{"compound": "CsLi₄RbSb₂", "space_group": "Pmm2, orthorhombic", "method": "r2SCAN+rVV10", "electron effective mass [m0]": 0.30}
{"compound": "Cs₂F₁₀H₄Pd", "space_group": "P2₁/c, monoclinic", "method": "r²SCAN", "electron effective mass [m0]": 5.90}
{"compound": "CsNaS₃Si", "space_group": "P1̄, triclinic", "method": "r2SCAN+rVV10", "electron effective mass [m0]": 2.10}
{"compound": "Sn3O4", "space_group": "Pbam", "method": "r²SCAN", "electron effective mass [m0]": 0.58}
{"compound": "CsTlW2O8", "space_group": "P-3m1", "method": "r²SCAN", "electron effective mass [m0]": 7.60}
{"compound": "F₄Li₂OV", "space_group": "Cc, monoclinic", "method": "r2SCAN+U", "electron effective mass [m0]": 4.40}
{"compound": "O₄SZn", "space_group": "Pmn2₁, orthorhombic", "method": "r²SCAN", "electron effective mass [m0]": 0.46}
{"compound": "Bi₄CaMg₅", "space_group": "P3̄m1, trigonal", "method": "r2SCAN+rVV10", "electron effective mass [m0]": 0.29}
{"compound": "SrMoO4", "space_group": "P21/c", "method": "r²SCAN", "electron effective mass [m0]": 6.40}
{"compound": "B₃CrO₉Sr₃", "space_group": "R3̄, rhombohedral", "method": "r2SCAN+U", "electron effective mass [m0]": 7.50}
{"compound": "ClCsNa₂Te", "space_group": "Cmcm, orthorhombic", "method": "r2SCAN+rVV10", "electron effective mass [m0]": 0.30}
{"compound": "Co₃F₁₁Li₄O", "space_group": "P1, triclinic", "method": "r2SCAN+U", "electron effective mass [m0]": 36.00}